First-principles data

crystal & space group & case & method & remark & result \\
\hline
CuAl2 & I4/mcm & C16 structure, in tension along [001], other stresses relaxed & PBEsol & - & true tensile stress (at 1% tensile strain) 1.54 GPa; true tensile stress (at 2.5% tensile strain) 3.49 GPa; true tensile stress (at 5% tensile strain) 6.14 GPa; true tensile stress (at 5.6% tensile strain) 6.43 GPa; true tensile stress (at 6.2% tensile strain) 6.52 GPa \\
dissociation of adsorbed IrF$_2$ into adsorbed IrF and F on Ir(100) & - & - & optB88-vdW//rev-vdW-DF2 & the same calculation in rev-vdW-DF2 missed its lab check & activation barrier from the adsorbed reactant 0.12 eV \\
interstitial O near the interface of Al2O3 on GaN(0001) & - & 0.0 Å into the GaN from interface 2, the N face, (000-1), of GaN against Al2O3, bonded to 3 Ga at charge +2, bonded to 3 Al at charge -2 & HSE06 & one site in one model; includes a wider rearrangement of the stack; the defect moves or rebonds away from this site; its depth differs with its charge; this method missed its lab check & effective correlation energy U (charge +1) -0.79 eV \\
gaseous Ni(MeCp)(OH) & - & name: hydroxo(methylcyclopentadienyl)nickel & G0W0@ωB97X-D3(BJ)//ωB97X-D3(BJ) & not checked against measurements & binding energy of occupied level 7 (counted from the highest, with levels of like energy grouped) 10.4 eV; binding energy of occupied level 8 (counted from the highest, with levels of like energy grouped) 10.5 eV; binding energy of occupied level 9 (counted from the highest, with levels of like energy grouped) 10.8 eV; binding energy of occupied level 10 (counted from the highest, with levels of like energy grouped) 11.1 eV; binding energy of occupied level 11 (counted from the highest, with levels of like energy grouped) 12.7 eV; binding energy of occupied level 12 (counted from the highest, with levels of like energy grouped) 12.8 eV \\